First-principles data

crystal & space group & method & n(0) & high-frequency dielectric constant & real refractive index (589 nm) & birefringence Δn at long wavelengths & birefringence Δn at 589 nm & direct-transition absorption onset at α = 1 × 10⁴ cm⁻¹ [eV] \\
\hline
monoclinic PuY$_2$Rb$_2$S$_6$ & C2/m & r²SCAN+rVV10 shifted to the HSE06 gap & 2.13 & 4.53 & 2.25 & 0.197 & 0.292 & 2.28 \\